Simulation summary

Mg2Rh5B3 (space group P4/mbm) by r2SCAN -> density of states at the Fermi level 0.26 per eV per atom